First-principles data

We ran r2SCAN meta-GGA on AlN2Y [No. 129] (remark: doubtful) and found that its CBM effective mass is 0.28 mₑ.
We ran LAK on normal spinel Al2MgO4 (-3% strain along [001], no Poisson relaxation) (remark: doubtful) and found that its mh* (harmonic average over directions) is 2.616 mₑ.
When bcc Ta ((001) biaxial strain, ε = +1.5%) is calculated with GGA-PBEsol (remark: doubtful), the e-ph resistivity at 300 K (I ∥ ab) is 13.73 micro-ohm cm and the electron-phonon interaction constant lambda is 0.974. When unstrained Ta (Im-3m) is measured, the resistivity is 13.5 μΩ cm (298 K) and the electron–phonon coupling constant is 0.65.
When AlLiSi [No. 216] ((110) biaxial strain, ε = +2%) is calculated with PBEsol+D3(BJ) (remark: without LO-TO splitting), the highest phonon wavenumber at q = 0 (without LO–TO splitting) is 383 cm^-1.